α-cristobalite SiO2(101) with 4.9 single silanols per nm², band of the Si-O stretch of OH bonded to Si (mixed with the motion of the slab's own bonds; bend of OH bonded to Si; the higher in wavenumber of 2 such; 7 modes per cell) at the reacting site before the step Zr-O-H* + HfCl4 → Zr-O-HfCl3* + HCl (earlier: ZrCl4 binds at O-H and loses Cl as HCl, then H2O replaces the grafted group's Cl with OH, releasing HCl (three times)), 1.6 nm² cell / rev-vdW-DF2 / mean length of the stretching bonds: 1.633 Å